Simulation summary

r2SCAN+rVV10 run on unsupported 6-cation-layer (100) slab cleaved from ferroelectric o-HfO2 (Pca21), 2 Gd_Hf (2nd cation layer) + 1 V_O per 1×2 cell, cell area 51 Å², clean slab, polar axis ∥ [001] (remark: not checked against measurements) finished: solution energy with chemical potentials set by bixbyite-type Gd2O3 and m-HfO2 = 0.543 eV per Gd, change in E_vac(dopant side) − E_vac(far side) due to doping = -0.55 eV